Calculated properties

glassy InGaZnO<sub>4</sub>, O atom (neighbours Ga at 1.84 Å (which has 4 O), Ga at 1.84 Å (4 O), Zn at 2.03 Å (4 O); 3.77 Å from the defect) at an O vacancy (charge 0; the missing O was bonded to 1 In and 2 Ga; nearest metals Ga at 1.9 Å, In at 2.2 Å, Ga at 3.0 Å, In at 3.0 Å and Zn at 3.5 Å) / r2SCAN with a full core hole (remark: such values missed their lab check; a learned potential made the glass; includes a lasting rearrangement of the glass) / O K-edge onset energy relative to that of the same atom in the defect-free cell -0.22 eV / O K-edge absorption centroid shift relative to the same atom without the defect -0.03 eV
amorphous indium gallium zinc oxide with an atomic ratio of In:Ga:Zn = 4:2:3, O atom (neighbours Ga at 1.87 Å (which has 4 O), In at 2.13 Å (4 O), In at 2.16 Å (5 O); 2.76 Å from the defect) at an O vacancy (charge 0; the missing O was bonded to 1 In, 1 Ga and 2 Zn; nearest metals Ga at 1.7 Å, Zn at 1.9 Å, Zn at 2.0 Å, In at 2.9 Å and Ga at 3.2 Å) / r2SCAN with half a core hole (remark: such values missed their lab check; a learned potential made the glass) / O K-edge onset energy relative to that of the same atom in the defect-free cell -0.20 eV / O K-edge absorption centroid shift relative to the same atom without the defect -0.17 eV
glassy Ga<sub>2</sub>O<sub>3</sub>, O atom (of a hydroxyl; neighbours Ga at 1.88 Å (which has 4 O), Ga at 2.08 Å (5 O); H at 0.977 Å; 0.98 Å from the defect) at interstitial H (charge +1; as a hydroxyl; nearest metals Ga at 2.4 Å, Ga at 2.5 Å, Ga at 2.5 Å, Ga at 2.7 Å and Ga at 2.8 Å) / r2SCAN with a full core hole (remark: such values missed their lab check; a learned potential made the glass) / O K-edge onset energy relative to that of the same atom in the defect-free cell 1.30 eV / O K-edge absorption centroid shift relative to the same atom without the defect 1.19 eV
amorphous In-Ga-Zn oxide (In:Ga:Zn = 1:1:4), O atom (neighbours Zn at 1.95 Å (which has 4 O), In at 2.11 Å (5 O), In at 2.18 Å (5 O), Zn at 2.21 Å (5 O); 2.82 Å from the defect) at an O vacancy (charge +2; the missing O was bonded to 1 In and 3 Zn; nearest metals Zn at 2.4 Å, Zn at 2.4 Å, Zn at 2.4 Å, In at 2.6 Å and Zn at 3.1 Å) / r2SCAN with half a core hole (remark: such values missed their lab check; a learned potential made the glass; includes a lasting rearrangement of the glass) / O K-edge onset energy relative to that of the same atom in the defect-free cell -0.53 eV / O K-edge absorption centroid shift relative to the same atom without the defect 0.00 eV